DFT results

Crystal & Symmetry & Case & Method & Remark & Result \\
\hline
alpha-Al2O3 & - & complex of substitutional Mg on the Al site and substitutional Ga on the Al site (MgAl–GaAl), charge 0, spin 1/2, about C1 symmetry, nucleus: O with 3 Al at 1.87 to 2.01 Å and 1 Ga at 1.89 Å, 2.85 Å from the atom with the most spin & DD-PBE0 on HSE06 geometries & - & isotropic ¹⁷O hyperfine coupling a -0.75 MHz; axial ¹⁷O hyperfine coupling b (A∥ = a + 2b) -4.26 MHz; quadrupole coupling eQVzz/h of ¹⁷O -3.02 MHz; net spin on the atom (in its Voronoi cell) 0.021 electrons \\
monoclinic HfO2 & - & complex of substitutional Sc on the Hf site and substitutional C on the O site (ScHf–CO), charge +1, spin 1, on the O site with 3 Hf at a mean 2.08 Å, about C1 symmetry, nucleus: O with 4 Hf at 2.11 to 2.26 Å, 2.56 Å from the atom with the most spin & r²SCAN on HSE06 geometries & the ground state is unsure; in a test radical the isotropic part was over 25% off the all-electron value & isotropic ¹⁷O hyperfine coupling a -8.64 MHz; axial ¹⁷O hyperfine coupling b (A∥ = a + 2b) -2.34 MHz \\
HfSiO4 & I41/amd, no. 141 & complex of substitutional Ti on the Hf site and a Si antisite on the Hf site (TiHf–SiHf), charge +1, spin 1/2, about C1 symmetry, nucleus: O with 1 Si at 1.56 Å and 1 Hf at 2.01 Å, 2.63 Å from the atom with the most spin & PBEsol on HSE06 geometries & - & isotropic ¹⁷O hyperfine coupling a -5.23 MHz; axial ¹⁷O hyperfine coupling b (A∥ = a + 2b) -15.9 MHz; quadrupole coupling eQVzz/h of ¹⁷O -2.57 MHz; net spin on the atom (in its Voronoi cell) 0.101 electrons \\
periclase (MgO) & - & complex of an O vacancy defect and substitutional N on the O site (VO–NO), charge 0, spin 1/2, about C2v symmetry, nucleus: O with 6 Mg at 2.06 to 2.14 Å, 3.68 Å from the atom with the most spin, mean of 4 alike & hybrid DFT (HSE06) & - & isotropic ¹⁷O hyperfine coupling a -8.02 MHz; axial ¹⁷O hyperfine coupling b (A∥ = a + 2b) -2.00 MHz; quadrupole coupling eQVzz/h of ¹⁷O 0.71 MHz; field-gradient asymmetry η 0.73; net spin on the atom (in its Voronoi cell) 0.012 electrons; net s spin on the atom (in its PAW sphere) 0.001 electrons \\
m-ZrO2 & - & complex of the H interstitial and substitutional Sc on the Zr site (H_i–Sc_Zr), charge -1, spin 1/2, about C1 symmetry, nucleus: O with 4 Zr at 2.14 to 2.29 Å, 2.21 Å from the atom with the most spin & PBEsol on HSE06 geometries & this charge is never the stable one & isotropic ¹⁷O hyperfine coupling a 1.72 MHz; axial ¹⁷O hyperfine coupling b (A∥ = a + 2b) -5.16 MHz; quadrupole coupling eQVzz/h of ¹⁷O -0.49 MHz; net spin on the atom (in its Voronoi cell) 0.058 electrons \\
bixbyite Y2O3 & - & substitutional Co on the Y site (CoY), charge +2, spin 3, on the Y site with 6 O at a mean 2.28 Å, about C1 symmetry, nucleus: O with 4 Y at 2.20 to 2.37 Å, 5.39 Å from the atom with the most spin & DD-PBE0 on HSE06 geometries & a lower, rearranged state exists & isotropic ¹⁷O hyperfine coupling a -1.96 MHz; axial ¹⁷O hyperfine coupling b (A∥ = a + 2b) -1.64 MHz; quadrupole coupling eQVzz/h of ¹⁷O 0.93 MHz; net spin on the atom (in its Voronoi cell) 0.056 electrons \\
HfZrO4 & Pc, no. 7 & complex of substitutional Y on the Hf site and substitutional N on the O site (YHf–NO), polar orthorhombic phase, Hf and Zr in alternate (001) planes, charge +3, spin 1/2, on the O site with 2 Hf and 1 Zr at a mean 2.11 Å, about C1 symmetry, nucleus: O with 1 N at 1.33 Å, 2 Zr at 2.24 to 2.27 Å and 1 Hf at 2.70 Å, 1.33 Å from the atom with the most spin & PBEsol on HSE06 geometries & - & isotropic ¹⁷O hyperfine coupling a -10.4 MHz; axial ¹⁷O hyperfine coupling b (A∥ = a + 2b) -35.8 MHz; quadrupole coupling eQVzz/h of ¹⁷O -10.7 MHz; net spin on the atom (in its Voronoi cell) 0.207 electrons \\
monoclinic Ga2O3 & - & substitutional C on the O site (CO), charge -1, spin 1/2, on the O site with 3 Ga at a mean 1.87 Å, about Cs symmetry, nucleus: O with 3 Ga at 1.84 to 1.95 Å, 2.77 Å from the atom with the most spin & PBEsol on HSE06 geometries & - & isotropic ¹⁷O hyperfine coupling a -32.3 MHz; axial ¹⁷O hyperfine coupling b (A∥ = a + 2b) -7.88 MHz; quadrupole coupling eQVzz/h of ¹⁷O 6.27 MHz; net spin on the atom (in its Voronoi cell) 0.057 electrons \\